Simulation summary

With r2SCAN+rVV10, we obtain for Ir2CoS5 (P2_1/m) a D_calc of 7.68 g cm⁻³, a ΔE vs. competing phases of 49 meV/atom, an atomisation energy per atom of 4.93 eV atom⁻¹ and a density of states at the Fermi level of 0.23 per eV per atom.

Calculations on W2ZnO5 (R3m) with r2SCAN yield a volume per atom of 11.2 Å³/atom.